Simulation summary

| compound | symmetry | method | result | measured |
|---|---|---|---|---|
| BaEuIr2Ge6 | Amm2 | MACE-MPA-0 (machine-learned potential) | formation energy from the elements -0.53 eV per atom | - |
| Ti2Pb | P63/mmc | HSE06 hybrid DFT | bulk modulus B 119 GPa | - |
| AlB2-type CaSi$_2$ | - | RPA@r²SCAN | formation energy from the elements -0.21 eV per atom | CaSi2 (C12, R-3m): formation enthalpy = -151 kJ/mol, or -0.522 eV/atom (298 K) |
| tetragonal WCoIrRh | I$\bar{4}$m2, no. 119 | DFT (PBEsol) | average volume per atom 13.4 Å3/atom | - |